Calculated properties

amorphous InGaZnO4 (a-InGaZnO4), O atom (bonded to 2 In and 2 Zn; 3.35 Å from the defect) at interstitial H (charge -1; as a hydroxyl; nearest metals Ga at 2.4 Å, Ga at 2.4 Å, Zn at 2.6 Å, Zn at 3.1 Å and Zn at 3.1 Å) by DFT-r2SCAN (remark: not checked against measurements; a learned potential made the glass; metals trap two of the electrons, and in HSE06 such forms are almost never as stable as charge +1; includes a lasting rearrangement of the glass; without the cell's charged background, about 0.2 eV higher per unit of positive charge; with the core hole its sign may differ) -> O 1s BE shift (initial state only) vs. mean O BE of the defect-free film 0.23 eV, defect-induced initial-state shift in the O 1s binding energy of the same atom 0.01 eV